First-principles data

Crystal  Case  Method  Remark  Result
H₃PO₄-mediated Si–N bond hydrolysis in Si(NH₂)₃–NHSi(CH₃)₃ (SiCN cluster model) in water  extra explicit H2O: 3, etchant: 1 M, path: second alternative to the lowest found, mechanism: associative  PBE0-D3(BJ)/SMD//B3LYP-D4  this method missed its lab check; ωB97M-V's Si-N barriers are far below those from measured etch rates  Δ‡G at 25 °C (greatest increase from the reactants or any preceding local minimum) 94.2 kJ mol⁻¹
gaseous IrCp(PMe3)  name: (cyclopentadienyl)(trimethylphosphine)iridium  ωB97X-D3(BJ)  -  shortest center-to-ligand Ir-C distance 2.238 Å; largest Ir–C separation between centre and ligand 2.279 Å; Ir–P interatomic distance 2.225 Å; θ(Cp-Ir-P) 139 deg
zinc-blende ZnS(110), with one H2S for each top Zn, a third of them split into SH and H  reaction S-H* + HfCl4 → S-HfCl3* + HCl (first ligand exchange), 1.22 nm² supercell  r2SCAN+rVV10  this method missed its lab check on barriers  activation energy from the adsorbed state 0.74 eV; TS energy vs. separated reactants -0.33 eV; E_a,rev (from adsorbed products) 0.02 eV; ΔE‡_overall, largest rise from any state to a subsequent one, desorption step included 0.99 eV
fluorinated wurtzite ZnO(10-10), with 11.9 F per nm²  ligand transfer F* + Zn(CH3)2 → CH3* + ZnF(CH3), which hands CH3 to a top Zn atom (originally bonded to 4 F and 1 O), 1.34 nm² cell  HSE06-D3(BJ)//r2SCAN+rVV10  r2SCAN+rVV10 missed its lab check on barriers; other bonds change too; the surface is metastable, as it has a lower form  forward activation barrier from an intermediate state 0.44 eV; E_TS relative to the separated reactants -0.30 eV; energy barrier of the back reaction from an intermediate 0.71 eV; max_(i<j) (E_j − E_i) along the reaction path, including desorption 1.47 eV
reactant complex of the gas-phase protolysis Cu(Me-amd) + N2H4 → Cu(NH2NH) + HMe-amd  singlet; HMe-amd: N,N'-dimethylacetamidine, Me-amd: N,N'-dimethylacetamidinate  ωB97X-D3(BJ)  -  H-N internuclear distance for the bond formed in going from reactants to products 2.16 Å; Mayer bond order (MBO) of the H–N bond created during the reaction 0.07
heavily yttrium-doped In₂O₃ (Ia-3) with 6.25% indium-site substitution (1.9×10²¹ cm⁻³)  periodically repeated neutral dopants, site with 6 O neighbors and point symmetry 2, r2SCAN lattice constants of the pristine host, no SOC  r2SCAN  not checked against measurements; another form is close in energy, and other methods may prefer it  E_V(doped) − E_V(undoped) with the host cores aligned -0.035 eV; valence-band-edge spectral weight after doping 95 %; Y character of the VBM 0.4 %; conduction-band shift ΔE_c relative to the undoped crystal, aligned at the host cores 0.202 eV; CBM spectral weight 92 %; fraction of the conduction band edge state on yttrium 1.5 %
an isolated pair of neutral C and Rb atoms  lowest electronic state found, classical scattering by the repulsive part of the potential, by centre-of-mass energy  scalar-relativistic LDA  not checked against measurements  transport cross section at 100 eV 2.55 Å²; transport cross section at 300 eV 1.44 Å²; transport cross section at 1000 eV 0.642 Å²; transport cross section at 3000 eV 0.273 Å²
0.25 ML O(fcc)/Ir(111)-(2×2)  S atom (bonded to H and C, and to Ir of the surface) of intact adsorbed EtSH, surface concentration Γ = 0.98 nm⁻²  r2SCAN+rVV10  -  length of the S–H bond 1.35 Å; length of the S–C bond 1.83 Å; adsorbate–substrate bond distance d(S–Ir) 2.32 Å; vertical distance above the highest heavy atom of the adsorbate-free surface 1.2 Å